formula	symmetry	theory	computed bandgap [eV]
hexasodium disilicate	P2/c, #13	GW (G0W0@r2SCAN)	6.3